Calculated properties

Compound  Space group  Case  Method  Remark  Result
HfZrO4  Pc  N on O's site next to W on Hf's site, polar orthorhombic phase, Hf and Zr in alternate (001) planes, charge 0, spin 1/2, on the O site with 2 Hf and 1 Zr at a mean 2.11 Å, about C1 symmetry, nucleus: O with 1 Hf at 2.02 Å and 2 Zr at 2.03 to 2.14 Å, 2.77 Å from the atom with the most spin  r2SCAN on HSE06 geometries  -  spin-up minus spin-down electron count in the atom's Voronoi cell 0.024 electrons
amorphous In-Ga-O with In:Ga = 1:1  -  O atom (neighbours Ga at 1.87 Å (which has 5 O), In at 2.09 Å (5 O), In at 2.12 Å (5 O); 2.28 Å from the defect) at an O vacancy (charge +2; the missing O was bonded to 2 In and 2 Ga; nearest metals Ga at 2.0 Å, Ga at 2.1 Å, In at 2.4 Å, In at 2.5 Å and Ga at 3.2 Å), 1 eV line broadening, absolute energy scale set by the measured peak of ZnO  r2SCAN with half a core hole  not checked against measurements; a learned potential made the glass  O K-edge absorption intensity at the top of peak 1 of 3 (as a cross section) 1.20 Mb; O K-edge XAS intensity at the top of peak 2 of 3 (as a cross section) 0.81 Mb; O K-edge NEXAFS cross section at the 3rd of 3 maxima 0.83 Mb
(001)-oriented polar orthorhombic Hf0.5Zr0.5O2 (space group Pca2_1) between short-circuited titanium-terminated TiN(111) electrodes  -  ordered-alloy film of 8 cation layers, rocksalt TiN strained to the film lattice, monodomain with sharp interfaces, P relative to cubic fluorite, 1/2 O added per outermost cation at the top interface, P directed toward the top electrode  TASK on r2SCAN+rVV10 geometries  not checked against measurements; electrons in the film probably pin an interface's barrier; the reference film became distorted at an interface  change in electron barrier height at the top interface relative to the stoichiometric interface 0.04 eV
gas-phase reaction Mo(cyclo[CH2CHCHCHCHCHCH])(CO)2 + B(OH)(OSiH3)2 → MoH(cyclo[CH2CHCHCHCHCHCH])(OB(OSiH3)2)(CO)2  -  second reactant: a molecular model of boron's hydroxyl; surface modeled: silica  PBE0-D3(BJ)//ωB97X-D3(BJ)  not checked against measurements  ΔH‡(298 K) relative to separated reactants on the singlet surface -1.7 kJ/mol
HCOOH* → HCO* + OH* elementary step on rhodium (111) with 1.3 acac ligands per square nanometre  -  1.57 nm² cell, acac: acetylacetonate  optB88-vdW//rev-vdW-DF2  the same calculation in rev-vdW-DF2 missed its lab check on clean surfaces' barriers; the barrier may be too high, as the path starts above the reactants' lowest state; the clean surface's value is doubtful; the clean surface's cell may differ in width  ΔETS relative to the clean surface (gas-phase reference for both) -0.05 eV
antipolar orthorhombic (Pbca) ZrO2 with Ga on 6.25% of the cation sites and compensating vacancies on 1.56% of the O sites  -  clamped to the polar phase's (111) plane at +3% biaxial strain, in its own lowest orientation, one quasi-random Zr30Ga2O63 cell  HSE06 on r2SCAN+rVV10 geometries  not checked against measurements; the polar phase is strongly distorted  film energy relative to the polar orthorhombic phase (Pca2_1) film 38.4 meV per formula unit
Pt_i in amorphous Zr41Si11N48  -  relaxed from the largest voids, site-averaged  DFT-r2SCAN  a learned potential made the glass  Bader partial charge of platinum at the transition state of the lowest-activation-energy hop -1.43 e; Bader atomic volume of Pt at the saddle point of the lowest-barrier jump 26.7 Å³; local magnetic moment of Pt at the transition state of the lowest-barrier jump 0 Bohr magnetons; nearest-neighbor distance of Pt at the saddle point of the lowest-barrier hop 2.27 angstrom
NiCl2(10-14) with one added NiCl2 unit  -  reaction Ni(Me2amd)* + Cl* → NiCl(Me2amd)(g) (Me2amd = N,N'-dimethylacetamidinate) at the added Ni atom (originally bonded to 4 Cl), A = 1.44 nm² per surface cell  r2SCAN+rVV10  not checked against measurements  energy required for desorption of the etch product 2.31 eV
amorphous Ga-Zn-O with Ga:Zn = 1:1  -  O atom (bonded to 2 Ga and 2 Zn; 3.49 Å from the defect) at interstitial H (charge +1; as a hydroxyl; nearest metals Zn at 2.3 Å, Ga at 2.6 Å, Ga at 2.6 Å, Zn at 2.6 Å and Zn at 2.7 Å)  LAK on r2SCAN geometries  such values missed their lab check; a learned potential made the glass; the sign means little, as η is near 1  ¹⁷O C_Q 2.01 MHz
germanium vacancy (V_Ge) in the vicinity of the Ge(001)-Al2O3 interface  -  Ge side of interface 1 (upper Ge(001) face adjoining Al2O3), depth 4.7 Å, site with 4 Ge neighbors  DFT-HSE06  one site in one model; one charge is only metastable; includes a wider rearrangement of the stack; not converged with the cell's size; this method missed its lab check  -3/-4 trap level above the germanium valence band edge 0.87 eV; depth of the (-3/-4) transition level below the Ge conduction band edge -0.21 eV; (-3/-4) charge transition level above the VBM of amorphous Al2O3 3.15 eV; CTL (-3/-4) depth below the a-Al2O3 CBM 2.28 eV
amorphous In-Ga-Zn oxide (In:Ga:Zn = 2:3:1)  -  Ga atom (bonded to 6 O; 2.51 Å from the defect) at interstitial H (charge -1; as a hydroxyl; nearest metals Ga at 2.4 Å, Ga at 2.5 Å, In at 2.6 Å, Ga at 2.7 Å and In at 2.9 Å)  LAK on r2SCAN geometries  such values missed their lab check; a learned potential made the glass; it may ionize in a larger cell; metals trap two of the electrons, and in HSE06 such forms are almost never as stable as charge +1  ⁷¹Ga QCC (C_Q) 14.3 MHz
Hf_Si near the interface of amorphous SiO2 capped with orthorhombic Hf0.5Zr0.5O2(100)  -  5-coordinated site (all O) in amorphous SiO2, 1.0 Å away from interface 2  DFT-HSE06  one site in one model  net spin magnetic moment in charge state +1 1 Bohr magnetons; d_min of the Hf atom (bond to O, q = +1) 1.984 angstrom; Q(Hf) from IAO analysis, charge state +1 1.59 e; largest atomic Hirshfeld spin population, on O, charge state +1 0.81 Bohr magnetons
a Ge dangling bond (backed by two Ge and one O) near the interface of HfO2 on Ge(001)  -  0.4 Å into the Ge from interface 2, the lower (001) face of Ge against HfO2, total charge +1, reaction: Ge-H → bare Ge + H in a nearby bond  DFT-HSE06  one path at one site in one model; a route with other bond changes is lower; more than one step, with one saddle converged; a carrier stays in the bands, so the reacting atoms have another charge; not checked against measurements  forward reaction barrier 1.71 eV; reverse energy barrier 0.50 eV
clean (110)-oriented GaSb surface  -  reaction Sb2(g) → Sb2* (adsorption of a growth species), lateral cell area of 1.58 nm²  HSE06-D3(BJ)//r2SCAN+rVV10  not checked against measurements  adsorbate binding energy Eb (negative if bound) -2.43 eV
solid Hg(S2CNMe2)2  -  molecular crystal, space group C2/c, 2 formula units per primitive cell  PBE0-D4//rev-vdW-DF2  the same calculation in rev-vdW-DF2 missed its lab check on differences between like compounds; melting and decomposition are ignored; this method overstates metal-organics' vapor pressures, on average over tenfold; the molecule's bonding changes as it leaves the crystal; a very soft mode may overstate the entropy and pressure  log10(p_vap/Pa) at 25 °C -8.1; log10(p_vap/Pa) at 175 °C 0.8; log10(p_vap/Pa) at 225 °C 2.6; log10(p_vap/Pa) at 275 °C 4.0; temperature giving 1 Torr saturation vapor pressure over the solid 484 K
hydroxylated MgO(111), with 13.1 bridging OH per nm²  -  reaction O-H* + ZnEt2 → O-ZnEt* + C2H6 (first ligand exchange), lateral cell size 0.91 nm²  rev-vdW-DF2//r2SCAN+rVV10  r2SCAN+rVV10 missed its lab check on barriers  activation energy Ea measured from the adsorbed state 0.75 eV; TS energy relative to isolated reactants 0.24 eV; reverse activation energy relative to the adsorbed products 1.67 eV; largest energy rise from any state to any later state along the reaction coordinate, including product desorption 0.75 eV
amorphous multicomponent oxide with In, Ga and Zn cations in a mole ratio of 1:3:2  -  Ga atom (bonded to 4 O; 3.55 Å from the defect) at interstitial H (charge -1; as a hydroxyl; nearest metals Zn at 2.4 Å, Zn at 2.4 Å, Zn at 2.4 Å, Ga at 2.6 Å and In at 2.7 Å)  LAK on r2SCAN geometries  such values missed their lab check; a learned potential made the glass; metals trap two of the electrons, and in HSE06 such forms are almost never as stable as charge +1; includes a lasting rearrangement of the glass  ⁷¹Ga QCC (C_Q) -20.8 MHz
gaseous WF2(OH)  -  name: difluoro(hydroxo)tungsten  G0W0@ωB97X-D3(BJ)//ωB97X-D3(BJ)  not checked against measurements; a ground state's spin is unsure  ionisation energy of occupied level 7, counted from the highest, degenerate levels grouped 15.3 eV; ionisation energy of occupied level 8, counted from the highest, degenerate levels grouped 15.8 eV; ionisation energy of occupied level 9, counted from the highest, degenerate levels grouped 16.3 eV; ionisation energy of occupied level 10, counted from the highest, degenerate levels grouped 17.8 eV; ionisation energy of occupied level 11, counted from the highest, degenerate levels grouped 31.5 eV; ionisation energy of occupied level 12, counted from the highest, degenerate levels grouped 35.9 eV
missing O atom near the interface of amorphous Al2O3 with amorphous InGaZn4O7  -  0.7 Å into the amorphous Al2O3 from interface 1, total charge +2, reaction: H in the O vacancy + H on a nearby anion → the vacancy + H2  DFT-r2SCAN  one path at one site in one model; the top is that of the reactants' approach, before the bond breaks; the reactants have a lower arrangement; not checked against measurements  forward reaction barrier 0.02 eV
reaction of WBr4I with HI to form WBr3I2 and HBr in the gas phase  -  -  PW6B95-D3(BJ)//ωB97X-D3(BJ)  the same calculation in ωB97M-V missed its lab check on transition metals' reaction enthalpies; strong spin-orbit coupling is left out  ΔrH(298 K) 1.0 kJ/mol
amorphous multicomponent oxide with In, Ga and Zn cations in a mole ratio of 1:4:1  -  O atom (bonded to 3 Ga at 1.81 to 1.94 Å), defect-free quenched configuration #4  r2SCAN with semicore states  such values missed their lab check; a learned potential made the glass  ¹⁷O C_Q 6.62 MHz
monoclinic ZrO2  -  substitutional copper on the zirconium site (CuZr), charge state -1  DFT-r2SCAN  such values missed their lab check, which had only other elements; the ground state's spin is unsure  initial-state Zr 3d core-level binding energy shift relative to the pristine crystal for an atom 4.1 Å from the defect center (higher value of 2 inequivalent site types at that distance) -0.34 eV
Pt(PF3) adsorbed on Si-terminated PtSi(011) (axes b < a < c) precovered with 12.7 Pt per nm²  -  1.58 nm² cell  r2SCAN+rVV10//rev-vdW-DF2  the same calculation in rev-vdW-DF2 missed its lab check on clean surfaces; the surface itself rearranges; the layer rearranges into a lower form than its reference; an adsorbed state may be short-lived; the layer is metastable  E_form using solid Pt and HF, PH3 and H2 gases as references -3.27 eV; adsorption energy difference from the bare surface (positive if weaker) -0.06 eV
ordinary Si–O bond near the interface between the SiO2 film and the polar surfaces of 4H-SiC  -  1.7 Å into the amorphous SiO2 from interface 1, the Si face, (0001), of 4H-SiC against SiO2, total charge 0, reaction: among the atoms of Si-O + HF, a step that breaks F-H and forms Si-F and O-H  RPBE  one path at one site in one model; not checked against measurements  energy difference between final and initial states, E_f − Ei 0.73 eV
aqueous conversion of [WO(OH)3(H2O)2] and C2H2O4 into [WO(C2O4)(OH)(H2O)2] with elimination of 2 H2O  -  ligand, in any protonation state: oxalate  ωB97M-V/SMD//B3LYP-D4 with no outer waters  not checked against measurements, and ωB97M-V/SMD's mean absolute error on binding constants is 9.3 log units  log K at 25 °C 10.0; standard-state reaction Gibbs free energy (25 °C) -57.0 kJ/mol
the aqueous oxidation of the Si-H bond of SiF3-H by peracetic acid with HF  -  3 further explicit waters, etchant at 1 mol/L, its parts already together, multistep oxidation  r2SCAN-D4/SMD//B3LYP-D4  this method missed its lab check; the change with temperature is unreliable  base-10 logarithm of the per-bond Eyring rate in s⁻¹ at 80 °C and a pre-associated etchant concentration of 1 mol L⁻¹ 6.3
SiH3SiH2SiH2 on Co/Si-terminated CoSi(100) with preadsorbed Cp (1.9 nm⁻²)  -  lateral cell area: 1.56 nm²  RPBE//rev-vdW-DF2  the same calculation in rev-vdW-DF2 missed its lab check on clean surfaces; an adsorbate has partly split  formation energy relative to SiH4(g) and H2(g) -1.47 eV
aqueous reaction Si(NH2)F2-N(SiH3)2 + HF + H3PO4 (Si–N cleavage, silicon nitride cluster model)  -  3 additional explicit water molecules, 1 M preassociated etchant, associative pathway  ωB97M-V/SMD//B3LYP-D4  this method missed its lab check; another of the molecules may react from a side branch more easily; rough, as its top isn't a saddle; ωB97M-V's Si-N barriers are far below those from measured etch rates  Δ‡G at 25 °C (greatest increase from the reactants or any preceding local minimum) 27.4 kJ/mol; base-10 logarithm of the per-bond Eyring rate in s⁻¹ at 25 °C and a pre-associated etchant concentration of 1 mol L⁻¹ 8.0
C substituting for Si at the coincidence interface of tetragonal MoSi2(110) with TiN(001)  -  interfacial solute density of one atom per 1.06 nm², 6:12 surface cells in coincidence at 1.7°, TiN side strained by 2.7% and -3.8%  RPBE  not checked against measurements; an idealized interface, with no sites tried inside the TiN  ΔE_seg for the lowest-energy segregation site, bulk MoSi2 substitutional reference (negative = attractive) -2.04 eV
abstraction reaction SiCl(CH3)3 + OH → SiCl(CH2)(CH3)2 + H2O in the gas phase  -  -  ωB97M-V//ωB97X-D3(BJ)  -  Eckart tunnelling factor κ at 100 °C for the highest TS 1.5; Eckart tunnelling factor κ at 200 °C for the highest TS 1.3; Eckart tunnelling factor κ at 300 °C for the highest TS 1.2; Eckart tunnelling factor κ at 400 °C for the highest TS 1.2
Nb(110) with 0.8 F per nm² on its terrace  -  etch step *NbF4 + *F → NbF5(g) (the Nb is an adatom, and takes F from the terrace), 1.23 nm² cell  r2SCAN+rVV10  -  Bader atomic charge of the reacting niobium atom in the transition-state structure 1.45 e
bare θ-TaN(0001), ending in Ta  -  C atom (in C5HF6O2; bonded to O and 2 C, and to Ta of the surface; one of 2 alike) of reacted hexafluoroacetylacetone (enol) (split into C5HF6O2 (on Ta) and H (on Ta)), coverage 1.12 × 10¹⁴ cm⁻²  RPBE ΔSCF on r2SCAN+rVV10 geometries  its lab check passed, but had no case like this; the surface is metastable, as it has a lower form; other products may be lower  C 1s binding energy (referenced to the Fermi level, calibrated to one measured line) 285.20 eV